An O atom (bonded to 3 In and 1 Ga at 2.02 to 2.58 Å) in amorphous multicomponent oxide with In, Ga and Zn cations in a mole ratio of 3:1:1 (defect-free, quenched sample 8) was studied in HSE06 on r²SCAN geometries (remark: such values missed their lab check; a learned potential made the glass), where its ¹⁷O quadrupole coupling C_Q (eQV_zz/h) equals 4.26 MHz.